Calculated properties

## molybdenum digermanide, (001)-oriented film, thickness ≈ 12 Å, Si substituted for the outermost Ge
LDA results
density of electronic states g(E) within roughly 0.2 eV on either side of the Fermi level: 0.537 states/eV per atom